Calculated properties

When monoclinic PbB2Se3S in C2, no. 5 is calculated with WC, the volume is 20.8 Å³ per atom.
We ran DFT-PBEsol on cubic ordered NaBr0.25Cl0.75 in Pm-3m, no. 221 and found that its formation energy is -1.80 eV per atom.
We ran DFT-PBEsol on monoclinic Ba2Sc2O5 in C2/m, no. 12 and found that its bulk modulus is 86 GPa.
We ran DFT-PBEsol on Ba2NF in R-3m (+0.8% biaxial strain in the (0001) plane) and found that its volume is 22.5 Å³ per atom.
We ran optB88-vdW on CsAg5Bi2 in P3m1 and found that its density of states within about 0.2 eV of the Fermi level is 0.342 states/eV per atom.
When 3R-LaCuO2 (under uniaxial strain of +3% in the [11-20] direction, other dimensions fixed) is calculated with MACE-MPA-0 (machine-learned potential), the lowest optical phonon at the zone centre (negative if imaginary) is 102.6 cm⁻¹.
When tetragonal HfLiNi in I4mm, no. 107 is calculated with r2SCAN+rVV10, the density of states within about 0.2 eV of the Fermi level is 0.386 states/eV per atom, the mean Fermi velocity is 4.437 10⁵ m/s, the Drude plasma energy (mean over directions) is 3.870 eV, the Drude plasma energy (in the basal plane) is 4.060 eV, the Drude plasma energy (along c) is 3.459 eV and the resistivity times mean free path, ρλ (mean over directions) is 15.99 10⁻¹⁶ Ω m².
We ran DFT-r2SCAN on tetragonal K3InBr4 in I4/mmm, no. 139 (under biaxial strain of +1.2% in the (001) plane) and found that its theoretical band gap is 2.80 eV.
When PdAu2In4 in R-3m is calculated with PET-OMat-S (machine-learned potential), the volume is 23.3 Å³ per atom.
We ran DFT-r2SCAN on tetragonal Ta6IrPd in I4/mmm, no. 139 and found that its volume is 17.1 Å³ per atom.
When monoclinic AgAuS2 in C2/m, no. 12 (uniaxial [100] strain of -1%) is calculated with r2SCAN-L, the density of states within about 0.2 eV of the Fermi level is 0.113 states/eV per atom.
We ran DFT-r2SCAN on orthorhombic Sr3PbTe4 in Pmmm, no. 47 and found that its mean electron effective mass is 0.18 electron masses.
When Pb2IrBiO6 in R-3 is calculated with DFT-r2SCAN, the bulk modulus is 119 GPa.
When trigonal TaPd2P2 in P-3m1, no. 164 is calculated with r2SCAN+rVV10, the density of states within about 0.2 eV of the Fermi level is 0.450 states/eV per atom.
We ran PET-OMat-S (machine-learned potential) on Cd5SeTe4 in I-4m2 and found that its shear modulus (Hill average) is 13.89 GPa, its Young's modulus (Hill average) is 36.91 GPa, its elastic constant C11 is 58.33 GPa, its elastic constant C12 is 18.88 GPa, its elastic constant C13 is 30.42 GPa and its elastic constant C33 is 46.90 GPa.
We ran DFT (LDA) on monoclinic K3TlIn2I6 in Cm, no. 8 (remark: doubtful: it includes the strain energy of another functional's geometry) and found that its energy of mixing from KTlI2 and KInI2 in the R3m structure is -0.005 meV/atom.